At the r2SCAN level, a (101) slab of Ca5Pd4Ag (space group P4/mmm) (3.4 Å film) (remark: doubtful) shows a density of states within about 0.2 eV of the Fermi level of 0.511 states/eV per atom.

At the HSE06 level, a slab model of the (111) surface of cerium dioxide (CeO2) (about 9 Å thick) shows a calculated smallest direct gap of 3.680 eV.

At the PBEsol level, a (010) slab of Ga2AlAsSe3 (space group Cm) (7.7 Å film) (remark: doubtful: the cells may differ in a second way, such as a distortion that only some of them made, so their differences needn't come from the stated change) shows a calculated smallest direct gap of 1.795 eV.

At the HISS level, GaAl3As3Sb (space group P3m1) shows a mean electron effective mass of 0.14 m_e.

According to r2SCAN, the (101) surface of Hf2Ge (space group I4/mcm) (6.1 Å film) has a mean distance to the nearest neighbour of 2.738 Å, a distance between the film's outermost nuclei of 4.545 Å and a shortest distance between two atoms of 2.691 Å.

At the HSE06 level, an Al dopant on a Fe site (site 2 of 2) in Mn3Fe4 (space group R3) (1 in 20) (remark: doubtful: this method may have relaxed the cell to another structure than the given one) shows a substitution energy of -0.55 eV.

According to AM05, the (11-20) surface of CsO3Cl (space group R3m) (9.5 Å film) has an ionization energy of 6.18 eV.

According to HISS, neutral P on the As site in Cs2Sr2PAs (space group P4mm) (24-atom cell) has a calculated widest gap near the Fermi level of 1.986 eV and a calculated gap between filled and empty levels of 1.986 eV.

According to PBEsol, a neutral Na self-interstitial in disodium hexafluorozirconate (Na2ZrF6) (space group P-31m) (27-atom cell) has a largest shift of a host atom of 0.399 Å.

At the mBEEF level, a (11-20) slab of MgZnS2 (space group P3m1) (5.8 Å film) shows a calculated band gap of 3.66 eV.

At the HSE06 level, an In dopant on a Cd site (next to 2 Se and 2 Te) in MgCd2SeTe2 (space group Imm2) (1 in 10) shows a substitution energy of 1.21 eV.

At the HSE06 level, a Fe dopant on a Si site in zinc metasilicate (ZnSiO3) (space group Ibam) (1 in 8) shows a substitution energy of 6.12 eV.

According to r²SCAN+SOC, a neutral Ag-on-In antisite in SrAgIn2 (space group Cmcm) (32-atom cell, from the pure elements) (remark: doubtful: it includes the strain energy of another functional's geometry) has a formation energy of 0.56 eV.

According to HSE06, a (11-20) slab of BeCdSSe (space group P3m1) (5.7 Å film) has an ionization energy of 6.32 eV.

According to LDA (VWN), B2 TiCo (space group Pm-3m) has a density of states within about 0.4 eV of the Fermi level of 1.337 states/eV per atom, a spin polarisation near the Fermi level of 2.34 % and a largest spin moment on one atom of 0.301 μB.

At the r2SCAN level, a (11-20) slab of La2Sc3 (space group R-3m) (5.1 Å film) shows a density of states within about 0.2 eV of the Fermi level of 1.679 states/eV per atom.